Calculated properties

VAl2W3 in P4/mmm was studied in PBEsol, where its lowest zone-center optical phonon frequency (negative if imaginary) equals 102.2 cm⁻¹.